Crystal; Symmetry; Case; Functional; Remark; Conduction band minimum below the vacuum level [eV]
MoWSSe3; -; neutral V_Se (site 2 of 3) in a sheet, 36-atom simulation cell; LDA; doubtful; 4.7
Cu2CrS4; I-42m; sheet, 1 layer; r²SCAN+rVV10; -; 5.1
BeP2 (beryllium diphosphide); C2/c; (001) slab, d_slab = 11.2 Å; r2SCAN; -; 3.7
Li2ZrO3; Cmmm; (100) surface, 6.3 Å film; LDA; -; 3.0
ScBr3 (scandium tribromide); -; Se_Br in a sheet, 4.17% Se doping; LDA; -; 6.4
Cd2Rb2SSe2; C2/m; (110) slab, d_slab = 12.2 Å; AM05; -; 1.9
PdRbCsSe2; Imm2; (100) slab, d_slab = 15.3 Å; r2SCAN; -; 2.5
Ga2Ge2O7; P21/c; (010) slab, d_slab = 4.9 Å; HSE06; -; 5.0
H2InPO5; P-1; (100) surface, 10.4 Å film; r2SCAN; -; 4.5
RbCuTe3; C2/c; (001) surface, 3.8 Å film; r2SCAN; -; 4.0
Ti2NiO5; Cmcm; (001) slab, d_slab = 4.9 Å; HSE06; -; 2.3
In3SeF7; -; 2D sheet; LDA; doubtful; 4.9
KMnCl3 (potassium manganese trichloride); P21/m; (001) slab, d_slab = 8.0 Å; HSE06; not the ground state; 2.0
KLi2F3; I4/mmm; (100) surface, 5.6 Å film; r²SCAN+D3(BJ); -; 0.6
AlInPAs; Pmn21; (100) slab, d_slab = 4.1 Å; r2SCAN; -; 3.6
NbCuK2Se4; Fddd; (010) slab, d_slab = 16.7 Å; LDA; -; 3.7
LaScO3 (lanthanum scandium oxide); P-6m2; (11-20) slab, d_slab = 14.8 Å; PBEsol; -; 4.1
Zn4HgS3Se2; Imm2; (100) slab, d_slab = 7.9 Å; MS0; -; 4.0
Tl2HSBr; -; (100) film, about 12 Å thick (on the ordered crystal's own axes), with In for the outermost Tl; HSEsol; -; 3.0
Cd5SSe4; I-4m2; (100) slab, d_slab = 4.3 Å; SCAN+rVV10; -; 3.8
In3P2Sb; Cmc21; (110) slab, d_slab = 12.7 Å; PBEsol; -; 4.1
MnLaSbO6; P312; (11-20) slab, d_slab = 5.1 Å; r²SCAN+SOC; -; 5.0
NaLiTe; P4/nmm; (100) surface, 13.4 Å film; HSE06; -; 2.3
In2PSb; I-42d; (110) slab, d_slab = 6.6 Å; HSE06; -; 4.3
SiSbTe3; R-3; sheet, 2 layers; r²SCAN+D3(BJ); -; 3.9
CdMgSSe; Pmc21; (010) slab, d_slab = 7.2 Å; HISS; -; 3.7
SnMgO2; Pmm2; 2D sheet, 1 monolayer; SCAN+rVV10; doubtful; 2.0
In2Tl3I5; C2/m; (110) slab, d_slab = 9.2 Å; HSE06; -; 2.7
SnSiGe2; P-3m1; (10-10) surface, 14.3 Å film, hydrogen-capped; HSE06; -; 3.8
Mo2WSe3Te3; Cm; 2D sheet, 1 monolayer; rev-vdW-DF2; doubtful; 3.8
NaPSe3; C2/m; (010) slab, d_slab = 7.7 Å; PBEsol+D3(BJ); -; 3.3
Zn2OSe; I-42d; (110) slab, d_slab = 5.4 Å; PBEsol+D3(BJ); -; 4.2